{"formula": "tetragonal CdZnTe2(100) [zincblende (110)] deposited on orthorhombic NdRhO3(100)", "xc": "r2SCAN+rVV10", "work of separation [J/m^2]": 0.997, "closest atomic contact across the interface [Å]": 1.93, "interface dipole potential [eV]": 0.210}
{"formula": "interface between Pd(111) and Sr-terminated orthorhombic perovskite-type SrSnO3(010)", "xc": "r2SCAN+rVV10", "remark": "this method failed a lab check: a work of adhesion's change between two substrates", "work of separation [J/m^2]": 1.07, "work of adhesion (lesser of the work of separation and twice the metal surface energy) [J/m^2]": 1.07, "Young's contact angle [degrees]": 116}
{"formula": "orthorhombic TaNi3(001) deposited on tetragonal CuAl2(110)", "xc": "r2SCAN+rVV10", "work of separation [J/m^2]": 4.14, "closest atomic contact across the interface [Å]": 2.34, "contact potential [eV]": 0.463}
{"formula": "interface between Ag(111) and antifluorite-type Li2O(111)", "xc": "r2SCAN+rVV10", "remark": "this method failed a lab check: a work of adhesion's change between two substrates", "work of separation [J/m^2]": 0.570, "work of adhesion (lesser of the work of separation and twice the metal surface energy) [J/m^2]": 0.570, "Young's contact angle [degrees]": 123}